DFT results

PBEsol on HSE06 geometries predicts that the F_O–Cl_O complex in alpha-Al₂O₃ [R3̄c] (defect charge -1, electron spin 1/2, point symmetry ~C1) (remark: this charge is never the stable one) has a spin population summed over all Al atoms of 0.66 electrons, a spin population summed over all Cl atoms of 0.03 electrons, a spin population summed over all F atoms of 0.05 electrons and a spin population summed over all O atoms of 0.26 electrons.

DD-PBE0 on HSE06 geometries gives the Be_Al–Be_Al complex in AlN (charge state -1, total spin 1/2, point group approx. Cs) a spin population summed over all Al atoms of 0.01 electrons, a spin population summed over all Be atoms of 0.01 electrons and a spin population summed over all N atoms of 0.98 electrons.

r2SCAN on HSE06 geometries predicts that the Si_Hf–Al_Hf complex in HfO₂ [Pca2₁] (defect charge 0, electron spin 1/2, point symmetry ~C1) (remark: a lower, rearranged state exists; the electron may be partly the host's own) has a spin population summed over all Al atoms of -0.01 electrons, a spin population summed over all Hf atoms of -0.01 electrons, a spin population summed over all O atoms of 1.03 electrons and a spin population summed over all Si atoms of 0.00 electrons.